First-principles data

[ωB97X-D3(BJ)] gaseous ZrCl3(hmds), name: (bis(trimethylsilyl)amido)trichlorozirconium: vibrational zero-point energy = 6.400 eV
[ωB97X-D3(BJ)] gaseous TeMe(NEt2)⁻, doublet, in loosely held pieces, anion of: (diethylamido)(methyl)tellurium: vibrational zero-point energy = 4.678 eV